First-principles data

crystal & space group & system & method & remark & result & expt. \\
\hline
ordered SnS1.5Se0.5 & P3m1, #156 & - & LDA & - & computed smallest direct gap 0.890 eV & - \\
Cu2TiWO6 & R3 & - & LDA+U & - & electron effective mass 0.97 electron masses & - \\
CdHg3Zn2O6 & P3m1, #156 & pressurized to 6 GPa & r²SCAN & - & volume 14.4 Å³ per atom & - \\
wurtzite InAs & P63mc & +2% uniaxial strain along [1-100], other dimensions held & GFN1-xTB (tight binding) & - & energy relative to the unstrained cell 2.541 meV/atom; uniaxial stress, positive in tension 1.428 GPa & - \\
post-perovskite CaIrO3 & - & pressurized to 8 GPa & optB88-vdW & doubtful & density of states within about 0.2 eV of the Fermi level 0.648 states/eV per atom; largest spin moment on one atom 0.124 μB & - \\
VCl3 & - & two-dimensional crystal, isotropic in-plane strain of +2.4% & BLYP & - & magnetic moment 0.50 μB per atom & - \\
ordered In0.5Ga0.5Se0.25Te0.75 & Fmm2, #42 & - & r²SCAN & doubtful: it includes the strain energy of another functional's geometry & formation energy -0.39 eV per atom & - \\
ordered ZnIn0.5Al1.5O4 & R-3m, #166 & - & PBEsol & - & volume 10.3 Å³ per atom & - \\
TiNbRu4IrAl3 & Amm2, #38 & under biaxial strain of -0.75% in the (100) plane & r²SCAN & - & volume 14.0 Å³ per atom & - \\
CsCl-type LaHg & Pm-3m & -1.5% biaxial strain in the (001) plane & WC & - & computed band gap 0.00 eV & - \\
K7CrSb4 & Pmn2_1, #31 & - & PBE & - & volume 39.1 Å³ per atom & - \\
Ni3Ag3Al2 & Pmm2 & - & EAM (force field) & - & volume 15.1 Å³ per atom & - \\
hexagonal close-packed Ru & - & under biaxial strain of +3% in the (10-10) plane & PET-OMAD-S (machine-learned potential) & - & lowest optical phonon at the zone centre (negative if imaginary) 160.8 cm⁻¹ & - \\
InNaO & P4/mmm, #123 & under biaxial strain of +1% in the (001) plane & PBE & - & density of states within about 0.2 eV of the Fermi level 0.220 states/eV per atom; energy relative to the unstrained cell 0.841 meV/atom; mean in-plane stress, positive in tension 0.797 GPa & - \\
W2CoGa & Fm-3m, #225 & - & r²SCAN & - & magnetic moment 0.49 μB per atom & - \\
antifluorite Na2O & - & +2.4% [111] uniaxial strain, lateral dimensions fixed & B3LYP & - & computed smallest direct gap 3.591 eV & - \\
Ti2CuAl & P4/mmm, #123 & under biaxial strain of -1% in the (001) plane & PBEsol & - & volume 14.7 Å³ per atom & - \\
NiO & - & two-dimensional crystal & RPBE & - & density of states within about 0.2 eV of the Fermi level 0.619 states/eV per atom; spin polarisation near the Fermi level -48.93 %; largest spin moment on one atom 1.022 μB & - \\
Zr2TiO6 & P-3m1 & - & PBE & - & volume 10.6 Å³ per atom & - \\
MoCoNi & I4mm & - & MACE-MPA-0 (machine-learned potential) & - & bulk modulus 184 GPa & - \\
CoNiGeSi & P21/m & - & PBEsol & - & mean distance from the Co site to its 10 nearest neighbours 2.476 Å & - \\
Ag2Cu3InSn2 & Pm, #6 & - & PET-MAD-S 1.6 (machine-learned potential) & - & formation energy 0.10 eV per atom & - \\
moissanite-6H (SiC) & - & P63mc starting geometry (form 2) & GW (G0W0@PBE) & - & computed smallest direct gap 4.056 eV & SiC (3C, F-43m): smallest direct gap 6.0 eV (298 K) \\
LuYCo4 & F-43m, #216 & +1% strain applied along the [110] axis & PET-OMat-S (machine-learned potential) & - & energy relative to the unstrained cell 0.366 meV/atom; uniaxial stress, positive in tension 0.786 GPa & - \\